{"formula": "La2Au3Ag", "sg": "Fmmm", "case": "In substituting for Au (site 1 of 2), 1 in 18", "xc": "DFT-HSE06", "electronic DOS in a window of about ±0.4 eV centered on the Fermi energy [states/eV per atom]": 0.605}
{"formula": "CuPd4Sn", "sg": "No. 12", "xc": "DFT-PBEsol", "electronic DOS in a window of about ±0.4 eV centered on the Fermi energy [states/eV per atom]": 0.479}
{"formula": "MoNb2Se8W", "sg": "No. 187", "case": "neutral W-on-Nb antisite (W_Nb), calculated in a cell of 36 atoms", "xc": "r2SCAN+D3(BJ)", "electronic DOS in a window of about ±0.4 eV centered on the Fermi energy [states/eV per atom]": 0.367}
{"formula": "Ge4Rh6Zr", "sg": "No. 187", "case": "neutral vacancy on the Rh sublattice (V_Rh) (5-fold site), calculated in a cell of 33 atoms", "xc": "DFT-HSE06", "electronic DOS in a window of about ±0.4 eV centered on the Fermi energy [states/eV per atom]": 0.298}
{"formula": "Mo3S5Te3Zr", "sg": "No. 156", "case": "neutral native S interstitial (S_i), calculated in a cell of 36 atoms", "xc": "rVV10", "electronic DOS in a window of about ±0.4 eV centered on the Fermi energy [states/eV per atom]": 0.284, "spin polarization ratio near the Fermi energy [%]": 3.39, "maximum local spin moment [μB]": 0.179}
{"formula": "beta-Nb2C", "sg": "P-31m", "xc": "DFT-HSE06", "electronic DOS in a window of about ±0.4 eV centered on the Fermi energy [states/eV per atom]": 0.334}
{"formula": "Y4Sb3Te", "sg": "Cmmm", "xc": "DFT-HSE06", "electronic DOS in a window of about ±0.4 eV centered on the Fermi energy [states/eV per atom]": 0.222}
{"formula": "rhombohedral Bi", "case": "substitutional Cd atom (Cd_Bi), substituted fraction x = 1/32", "xc": "DFT (LDA)", "remark": "doubtful: it relaxed to a cell whose proportions differ from the given one's by over 8%", "electronic DOS in a window of about ±0.4 eV centered on the Fermi energy [states/eV per atom]": 0.365}
{"formula": "Ag4CuMg5", "sg": "No. 123", "xc": "AM05", "remark": "doubtful", "electronic DOS in a window of about ±0.4 eV centered on the Fermi energy [states/eV per atom]": 0.273}
{"formula": "2H-TaS2", "sg": "P63/mmc", "case": "Bi substituting for Ta, 12.5% Bi", "xc": "r2SCAN+D3(BJ)", "remark": "doubtful: the cells may differ in a second way, such as a distortion that only some of them made, so their differences needn't come from the stated change", "electronic DOS in a window of about ±0.4 eV centered on the Fermi energy [states/eV per atom]": 0.450}
{"formula": "Ca6SnZn5", "sg": "No. 71", "case": "neutral interstitial C (C_i), calculated in a cell of 24 atoms", "xc": "DFT-r2SCAN", "electronic DOS in a window of about ±0.4 eV centered on the Fermi energy [states/eV per atom]": 0.464}
{"formula": "Nb4Mo5", "sg": "P-3m1", "xc": "SCAN+rVV10", "electronic DOS in a window of about ±0.4 eV centered on the Fermi energy [states/eV per atom]": 0.543}
{"formula": "C3HfNbTa", "sg": "No. 156", "case": "B incorporated on the C sublattice (B_C) (site 5 of 6), substituted fraction x = 1/24", "xc": "DFT-PBEsol", "electronic DOS in a window of about ±0.4 eV centered on the Fermi energy [states/eV per atom]": 0.385}
{"formula": "Pd3Pt3Rh", "sg": "No. 148", "xc": "r2SCAN+SOC", "electronic DOS in a window of about ±0.4 eV centered on the Fermi energy [states/eV per atom]": 1.489}
{"formula": "Ge2NiSr", "sg": "No. 10", "case": "neutral vacancy on the Ge sublattice (V_Ge) (site 3 of 3), calculated in a cell of 32 atoms", "xc": "DFT-HSE06", "electronic DOS in a window of about ±0.4 eV centered on the Fermi energy [states/eV per atom]": 0.382}
{"formula": "Mo3V5", "sg": "No. 123", "xc": "DFT-HSE06", "electronic DOS in a window of about ±0.4 eV centered on the Fermi energy [states/eV per atom]": 0.888}